| Crystal | Symmetry | Method | Remark | Result |
|---|---|---|---|---|
| H5As3O10 | P-1 | r²SCAN+rVV10 | has imaginary modes | softest phonon mode frequency (negative if unstable) -484 cm-1; max. phonon frequency 3528 cm-1; zone-center wavenumber ν<sub>LO</sub> of the highest longitudinal mode 3528 cm-1 |
| ZrS<sub>3</sub> | Cmcm | r²SCAN+rVV10 | has imaginary modes | softest phonon mode frequency (negative if unstable) -20 cm-1; max. phonon frequency 543 cm-1 |
| La2Si4CN6 | Pnma | r²SCAN | has imaginary modes | softest phonon mode frequency (negative if unstable) -91 cm-1; max. phonon frequency 1033 cm-1 |
| CrPtLaO<sub>6</sub> | P-31c | r²SCAN | has imaginary modes | softest phonon mode frequency (negative if unstable) -26 cm-1 |
| Cr<sub>2</sub>MgSrO<sub>8</sub> | P-3m1 | r²SCAN | has imaginary modes | softest phonon mode frequency (negative if unstable) -61 cm-1; max. phonon frequency 1041 cm-1; zone-center wavenumber ν<sub>LO</sub> of the highest longitudinal mode 1027 cm-1 |
| Na8Si7O18 | R-3m | r²SCAN | has imaginary modes | softest phonon mode frequency (negative if unstable) -68 cm-1; max. phonon frequency 1181 cm-1; zone-center wavenumber ν<sub>LO</sub> of the highest longitudinal mode 1181 cm-1 |
| VOBr<sub>2</sub> | Immm | r²SCAN+U+rVV10 | has imaginary modes | softest phonon mode frequency (negative if unstable) -344 cm-1; max. phonon frequency 858 cm-1; zone-center wavenumber ν<sub>LO</sub> of the highest longitudinal mode 658 cm-1 |
| BaSF<sub>6</sub> | C2 | r²SCAN | has imaginary modes | softest phonon mode frequency (negative if unstable) -60 cm-1; max. phonon frequency 804 cm-1; zone-center wavenumber ν<sub>LO</sub> of the highest longitudinal mode 804 cm-1 |
| ZrCaO<sub>3</sub> | P4/mbm | r²SCAN | has imaginary modes | softest phonon mode frequency (negative if unstable) -187 cm-1; max. phonon frequency 829 cm-1; zone-center wavenumber ν<sub>LO</sub> of the highest longitudinal mode 805 cm-1 |
| TlCs<sub>2</sub>Cl<sub>5</sub> | Pnma | r²SCAN+rVV10 | has imaginary modes | softest phonon mode frequency (negative if unstable) -13 cm-1; max. phonon frequency 279 cm-1; zone-center wavenumber ν<sub>LO</sub> of the highest longitudinal mode 279 cm-1 |
| BiGaGeO5 | C2/c | r²SCAN | has imaginary modes | softest phonon mode frequency (negative if unstable) -45 cm-1; max. phonon frequency 813 cm-1; zone-center wavenumber ν<sub>LO</sub> of the highest longitudinal mode 808 cm-1 |
| AuBF<sub>5</sub> | P4/n | r²SCAN | has imaginary modes | softest phonon mode frequency (negative if unstable) -120 cm-1; max. phonon frequency 1118 cm-1; zone-center wavenumber ν<sub>LO</sub> of the highest longitudinal mode 1117 cm-1 |